{"compound": "Ra3SrCa2W2O12", "space_group": "R3", "method": "r²SCAN", "E_f [eV/atom]": -3.01}
{"compound": "FeSi", "space_group": "Pm-3m", "method": "r²SCAN", "ε_1 at 633 nm": 14, "optical dielectric constant (imaginary part, 633 nm)": 15}
{"compound": "NaAt", "space_group": "Fm-3m", "method": "r²SCAN+rVV10", "elastic stiffness constant C11 [GPa]": 37.0, "elastic stiffness constant C12 [GPa]": 7.2, "elastic stiffness constant C44 [GPa]": 7.1}
{"compound": "cubic Ba2InSnO6", "space_group": "Fm-3m", "method": "r²SCAN", "elastic stiffness constant C11 [GPa]": 237, "elastic stiffness constant C12 [GPa]": 74.4, "elastic stiffness constant C44 [GPa]": 49.2}